1. TiMoS2Se2 (P3m1), +1% uniaxial strain along [11-20]: DFT (LDA) (remark: doubtful: the average over energy may be far from the value at the Fermi level itself, and can even change the other way) density of states within about 0.4 eV of the Fermi level 0.297 states/eV per atom
2. La2MgIn9 (No. 164), +1.5% biaxial strain in the (0001) plane: DFT (r2SCAN) density of states within about 0.4 eV of the Fermi level 0.489 states/eV per atom, energy relative to the unstrained cell 4.202 meV/atom, mean in-plane stress, positive in tension 1.530 GPa
3. ordered Fe3AlSn0.5Si1.5 (No. 156): DFT-PBE density of states within about 0.4 eV of the Fermi level 0.654 states/eV per atom, spin polarisation near the Fermi level -55.76 %, largest spin moment on one atom 1.499 μB
4. HfW2TiO8 (Cmmm), +1% uniaxial strain along [001]: r2SCAN+rVV10 density of states within about 0.4 eV of the Fermi level 0.380 states/eV per atom
5. WSe3 (No. 191): PBE+SOC density of states within about 0.4 eV of the Fermi level 0.727 states/eV per atom
6. Sr3Ru2O7 (I4/mmm), -3.6% uniaxial strain along [001]: DFT-PBEsol density of states within about 0.4 eV of the Fermi level 0.428 states/eV per atom, spin polarisation near the Fermi level -13.40 %, largest spin moment on one atom 1.248 μB, energy relative to the unstrained cell 11.35 meV/atom, uniaxial stress, positive in tension -8.979 GPa
7. NdGa3 (No. 221), -0.8% biaxial strain in the (001) plane: PBEsol+U density of states within about 0.4 eV of the Fermi level 0.390 states/eV per atom, largest spin moment on one atom 2.855 μB
8. Pt4S3Se3Te2 (Pm), +1.6% uniaxial strain along [010], other dimensions held: DFT-PBEsol (remark: doubtful) density of states within about 0.4 eV of the Fermi level 0.242 states/eV per atom
9. CuCdZn4O6 (No. 146): DFT (LDA) (remark: doubtful) density of states within about 0.4 eV of the Fermi level 0.321 states/eV per atom, spin polarisation near the Fermi level -59.12 %
10. TiHf2NbO8 (P2), -1.5% uniaxial strain along [010]: DFT-PBEsol (remark: doubtful: the average over energy may be far from the value at the Fermi level itself, and can even change the other way) density of states within about 0.4 eV of the Fermi level 0.331 states/eV per atom, spin polarisation near the Fermi level 51.62 %
11. Ge5Sn (P2/m), +1.2% biaxial strain in the (001) plane: DFT-PBEsol density of states within about 0.4 eV of the Fermi level 0.081 states/eV per atom, energy relative to the unstrained cell 2.857 meV/atom, mean in-plane stress, positive in tension 1.591 GPa
12. Mo3ReS6Se2 (No. 156): PBE+D3(BJ) (remark: doubtful) density of states within about 0.4 eV of the Fermi level 0.269 states/eV per atom, spin polarisation near the Fermi level 13.94 %